DFT-LDA run on CoAgAl2 (P4/mmm) finished: net moment = 0.11 μB/atom
r2SCAN meta-GGA run on Ga4Al2N5P (P3m1), Sn substituting for Al (next to 4 N), 1 in 8 finished: density of states within about 0.4 eV of the Fermi level = 0.061 states/eV per atom
CHGNet 0.3.0+D3(BJ) (machine-learned potential) run on layered lithium cobaltate(11-20) slab (R-3m), 4.3 Å film finished: surface energy = 1.25 J/m2
AM05 run on ordered Mg0.5Zn0.5Se(10-10) slab (P63mc), 10.8 Å film finished: ionization energy = 5.80 eV
RPBE run on Pd2Pt2GeSi3 (Pm) (remark: doubtful: it includes the strain energy of another functional's geometry) finished: energy of formation = -0.50 eV/atom
SevenNet-0 (machine-learned potential) run on BeSnP2 (I-42d) finished: energy of formation = -0.26 eV/atom
revPBE run on rutile vanadium(IV) oxide(100) slab (P42/mnm), 6.8 Å film finished: density of states within about 0.2 eV of the Fermi level = 0.844 states/eV per atom
RPBE run on CdMn3Te4 (P-3m1), (10-10) surface, 7.3 Å film (remark: not the ground state) finished: net moment = 1.60 μB/atom
DFT (PBEsol) run on HfSi2N4 (P21/m) finished: density = 5.590 g/cm³, mean distance to the nearest neighbour = 1.786 Å, lattice constant a = 7.861 Å, lattice constant b = 3.060 Å, lattice constant c = 7.918 Å, β of the conventional cell = 114.9 °
MACE-MPA-0 (machine-learned potential) run on In4GaAs2Sb3(11-20) slab (R3m), 8.9 Å film finished: surface energy = 0.39 J/m2
MACE-MPA-0 (machine-learned potential) run on Sr2ZrSnO6 (Fm-3m) finished: energy of formation = -2.87 eV/atom
DFT (PBE) run on CoAgCu (P3m1) (remark: not the ground state) finished: density of states within about 0.4 eV of the Fermi level = 0.773 states/eV per atom, spin polarisation near the Fermi level = -61.58 %, largest spin moment on one atom = 1.663 μB
DFT (PBE) run on Ti2PtNiSi2 (Pmc21) finished: energy of formation = -0.94 eV/atom
SevenNet-l3i5 (machine-learned potential) run on In4Al4P4SbAs3 (Cm) finished: bulk modulus = 57 GPa
DFT (PBE) run on Ga3AlAs2Sb2 (P3m1) finished: energy of formation = -0.24 eV/atom
DFT (PBE) run on SiC (carborundum) (P3m1), neutral C vacancy (site 2 of 3), 24-atom cell finished: largest shift of a host atom = 0.256 Å
HSE06 hybrid DFT run on vacancy-ordered double perovskite rubidium hexabromostannate(IV) (Fm-3m) finished: calculated gap between filled and empty levels = 2.376 eV
DFT (PBEsol) run on MoCo2B4, (001) slab, about 12 Å thick, with Mn for the outermost Co finished: mean distance to the nearest neighbour = 1.937 Å, height between the outermost atoms = 10.77 Å, distance from a replaced site to the nearest atom of the rest of the film = 2.022 Å
MACE-MPA-0 (machine-learned potential) run on ordered InP0.25Sb0.75 (Amm2) finished: shear modulus (Hill average) = 17.86 GPa, Young's modulus (Hill average) = 47.21 GPa, highest zone-centre vibration of the computed cell = 270.8 cm⁻¹, Poisson's ratio (Hill average) = 0.322, Vickers hardness (empirical estimate) = 2.697 GPa, longitudinal speed of sound in a polycrystal = 3.587 km/s
DFT (PBEsol) run on SnGeSi (Imm2), (100) surface, 4.1 Å film, hydrogen-capped finished: ionization energy = 4.89 eV
HSE06 hybrid DFT run on ordered AlP0.75As0.25(11-20) slab (R3m), 5.9 Å film finished: calculated band gap = 1.04 eV
DFT (PBE) run on Fe2CoNi(110) slab (P4/mmm), 4.1 Å film finished: surface energy = 2.29 J/m2
PW91 run on BiSbSeTe2, Si substituting for Sb in a sheet, 1 in 4 (remark: doubtful: the moment doesn't fit the electron count, so bands are partly filled on this k-mesh) finished: net spin moment of the cell = 0.778 μB, largest spin moment on one atom = 0.134 μB
DFT (PBE) run on antiperovskite Ca3NBi (Pm-3m) finished: calculated widest gap near the Fermi level = 0.343 eV, calculated gap between filled and empty levels = 0.343 eV